First-principles data

Q: What does r2SCAN give for tetragonal Ti2VCo6Ge3 in I4/mmm?
A: The magnetic moment per atom is 0.58 μ_B/atom.

Q: What does r2SCAN give for orthorhombic TiRuP in Pnma?
A: The magnetic moment per atom is 0.00 μ_B/atom.

Task: estimate the r2SCAN+rVV10 result for K2HfF6 in P4/mnc.
Answer: magnetic moment per atom 0.00 μ_B/atom

Task: estimate the r2SCAN result for layered lithium cobaltate.
Answer: magnetic moment per atom 0.00 μ_B/atom

Q: What does r2SCAN give for orthorhombic Sr4Mn2Ga2O11 in Cmmm?
A: The magnetic moment per atom is 0.00 μ_B/atom.

Q: What does PBE give for tetragonal CaMg2Al2N4 in P4/m?
A: The magnetic moment per atom is 0.00 μ_B/atom.

Q: What does r2SCAN give for tetragonal Li2(BF4)F in I41/amd?
A: The magnetic moment per atom is 0.00 μ_B/atom.

Task: estimate the r2SCAN result for orthorhombic NaNiCl4 in Fdd2.
Answer: magnetic moment per atom 0.17 μ_B/atom

Task: estimate the r2SCAN result for monoclinic RhAuSnBi3 in Cm.
Answer: magnetic moment per atom 0.00 μ_B/atom

Task: estimate the r2SCAN result for Na5Sn6 in P1.
Answer: magnetic moment per atom 0.00 μ_B/atom

Q: What does r2SCAN+U give for rhombohedral Na2NiFe2O5 in R3m (remark: the magnetic order is undecided)?
A: The magnetic moment per atom is 0.20 μ_B/atom.

Q: What does r2SCAN+U give for tetragonal K2FeVF6 in I4/mmm?
A: The magnetic moment per atom is 0.00 μ_B/atom.

Task: estimate the HSE06+D3 result for TlCuPdPtO4 in C2/m.
Answer: magnetic moment per atom 0.00 μ_B/atom

Task: estimate the r2SCANh result for LaBiO2Cl2 in Pmma.
Answer: magnetic moment per atom 0.00 μ_B/atom

Task: estimate the r2SCAN result for cubic LuCu3Mn4O12 in Im-3.
Answer: magnetic moment per atom 0.50 μ_B/atom

Task: estimate the r2SCAN+U result for triclinic V3Tc2F14 in P-1.
Answer: magnetic moment per atom 0.16 μ_B/atom

Q: What does PBE give for rhombohedral Li6Sn in R-3m?
A: The magnetic moment per atom is 0.00 μ_B/atom.

Task: estimate the r2SCAN+rVV10 result for Na2CrO4 in Cmcm.
Answer: magnetic moment per atom 0.00 μ_B/atom

Task: estimate the r2SCAN result for tetragonal K3Ca2MnBi3 in P4/nmm.
Answer: magnetic moment per atom 0.00 μ_B/atom

Task: estimate the r2SCAN+U result for monoclinic CaNi2O4 in P21/m.
Answer: magnetic moment per atom 0.00 μ_B/atom

Task: estimate the PBEsol result for orthorhombic PaTaO5 in Pma2.
Answer: magnetic moment per atom 0.00 μ_B/atom

Task: estimate the HSE06 result for NaAl(CO3)(OH)2 in Imma.
Answer: magnetic moment per atom 0.00 μ_B/atom

Q: What does PBE give for cubic Cs2TlLuF6 in Fm-3m?
A: The magnetic moment per atom is 0.00 μ_B/atom.

Task: estimate the r2SCAN result for LaCo4Ni in Cmmm.
Answer: magnetic moment per atom 1.09 μ_B/atom